DFT results

When the reaction Mo(MeCp)(CO)2(NO) → Mo(MeCp)(CO)(NO)* + CO (Mo(MeCp)(CO)2(NO) = dicarbonyl(methylcyclopentadienyl)(nitrosyl)molybdenum) at a full inhibitor layer of acetic acid (bound by AcOH + NH2* → C2H3O2* + NH3; 4.3 per nm²), less one molecule per cell, on a-Si<sub>3</sub>N<sub>4</sub> with 4.3 NH<sub>2</sub>/nm² and 4.3 NH/nm² (1.16 nm² cell, gas at 10 Pa) is calculated with transition-state theory on HSE06-D3(BJ)//r²SCAN+rVV10 (remark: not checked against measurements; its edge-sharing tetrahedra may be unusually reactive; one patch of a glass that a learned potential made; the slab has a lower form; with estimated vibrations), the log10 of the rate constant from the adsorbed state in s⁻¹ at 250 °C is -6.8. When a Zn atom (bonded to 4 O at 1.89 to 2.18 Å) in amorphous InGaZnO4 of low density (5.24 g/cm³) (defect-free, quenched sample 3) is calculated with LAK on r²SCAN geometries (remark: such values missed their lab check; a learned potential made the glass), the electric quadrupole interaction constant C_Q(⁶⁷Zn) is 28.6 MHz. When the gas-phase dissociative electron attachment e⁻ + MoCpCl → MoCl⁻ + Cp is calculated with ωB97M-V//ωB97X-D3(BJ) (remark: not checked against measurements; a ground state's spin is unsure), the 0 K thermochemical limit for the reaction is 2.71 eV. When a stack of MoS2, WS2 and MoS2 (bottom to top) in AbA CaC AbA stacking (sites lettered from the bottom, anions in capitals, strained to a common lattice) is calculated with r²SCAN+rVV10 (remark: not checked against measurements), the VBM at Γ relative to the vacuum level above is -5.515 eV, the layer-projected weight of the valence band maximum (VBM) on layer 1 from the bottom is 19 %, the layer-projected weight of the valence band maximum (VBM) on layer 2 from the bottom is 62 %, the layer-projected weight of the valence band maximum (VBM) on layer 3 from the bottom is 19 %, the conduction band minimum at K relative to the top vacuum level is -4.391 eV and the CBM weight on layer 1 from the bottom is 50 %. We ran DFT (PBEsol) on antipolar orthorhombic (Pbca) HfO2 with La on 6.25% of the cation sites, Y on 6.25% of the cation sites and compensating vacancies on 3.12% of the O sites (stress-free, one quasi-random Hf28La2Y2O62 cell) (remark: not checked against measurements) and found that its calculated VBM–CBM gap (counting any defect levels) is 3.78 eV. We ran BEEF-vdW on rescaled rev-vdW-DF2 geometries on ferromagnetic Ni(111) with one Ni atom at a depth of 4.0 Å replaced by C (C relaxes off the site) (remark: the same calculation in rev-vdW-DF2 missed its lab check on pure metals) and found that its substitution energy E<sub>sub</sub> with μ_C = E(CH<sub>4</sub>) − 2 E(H<sub>2</sub>) in the gas phase and μ_Ni from FM bulk Ni is 3.31 eV. When tetrakis(dimethylamido)hafnium adsorbed on 4H-SiC(0001), with one H on each top Si atom (0.98 nm² cell) is calculated with transition-state theory on HSE06-D3(BJ)//r²SCAN+rVV10 (remark: not checked against measurements; on the hexagonally stacked one of this polytype's two terraces), the log10[k<sub>des</sub>,mol (s⁻¹)] at 150 °C is 10.8 and the log10[k<sub>des</sub>,mol (s⁻¹)] at 250 °C is 12.4. When gaseous Mo(PhEt)(CO)⁻ (doublet, anion of: carbonyl(ethylbenzene)molybdenum) is calculated with ωB97M-V//ωB97X-D3(BJ), the electronic energy of the quartet relative to the doublet is 0.20 eV. When the reaction Ga(CH3)3(g) → Ga(CH3)2* + CH3* (dissociative adsorption; the two halves go to the two atoms of one dimer) at whichever two nearby dimer atoms give the lowest path (bare Si and bare Si) on 2×1-reconstructed clean Si(001) (2.36 nm² cell) is calculated with RPBE//r²SCAN+rVV10 (remark: not checked against measurements), the adsorption energy of the reactant before it reacts (negative values mean binding) is 0.21 eV and the reaction energy ΔE, separated reactants → product is -1.94 eV. We ran RPBE//rev-vdW-DF2 on bond scission in SiH<sub>3</sub>N(CH<sub>3</sub>)<sub>2</sub>* yielding SiH<sub>2</sub>N(CH<sub>3</sub>)<sub>2</sub>* + H* on Si-terminated HfSi(210) (axes chosen so that b < c < a) (remark: not checked against measurements) and found that its reaction energy with each species adsorbed separately is -0.15 eV. We ran r2SCAN meta-GGA on the coherent twin boundary on (111) in BP in F-43m (a rotation twin) and found that its excess volume per unit fault area, ΔV/A is 0.024 Å and its electron potential energy discontinuity at the fault, positive if higher on the cation-face side is -0.046 eV. We ran r²SCAN+rVV10//rev-vdW-DF2 on the reaction Mo((CH3)3CN)2* → Mo(CH3C(CH2)(CH3)N)((CH3)3CN)* + H* on Mo(321) (remark: this method puts whole depositions too far uphill) and found that its reaction energy with each species adsorbed separately is -1.12 eV. We ran r²SCAN-D4/SMD//B3LYP-D4 on the GeHF<sub>2</sub>-SiH<sub>3</sub> + H<sub>2</sub>O<sub>2</sub> reaction in water (Ge–Si bond oxidation, cluster model of SiGe) (3 further explicit waters, etchant at 1 mol/L, multistep oxidation) (remark: this method missed its lab check; in ωB97M-V/SMD it lies below a neighboring minimum, so is no barrier from that side) and found that its first transition-state free energy with respect to infinitely separated reactants (silicon–oxygen bond formation and hydrogen transfer, 25 °C) is 33.8 kJ mol⁻¹ and its G<sub>rel</sub> of transition state 2 (H transfer and Ge–Si bond rupture, 25 °C, zero at the isolated reactants) is 34.8 kJ mol⁻¹. When the gas-phase dissociative ionization e⁻ + GaMeBr → GaBr + CH3⁺ + 2 e⁻ is calculated with PBE0-D3(BJ)//ωB97X-D3(BJ) (remark: not checked against measurements), the 0 K thermochemical limit for the reaction is 10.91 eV. When the gas-phase ion-pair formation e⁻ + Co(CO)2(NO)(NCMe) → Co(CO)2(NCMe)⁺ + NO⁻ + e⁻ (NCMe: acetonitrile) is calculated with ωB97M-V//ωB97X-D3(BJ) (remark: not checked against measurements; spin-contaminated), the 0 K thermochemical limit for the reaction is 7.02 eV. We ran rev-vdW-DF2 on the CHC(O)O adsorbate on Ru(10-15) (remark: this method missed its lab check) and found that its energy of formation from CH<sub>4</sub>(g), H<sub>2</sub>O(g) and H<sub>2</sub>(g) is 1.73 eV.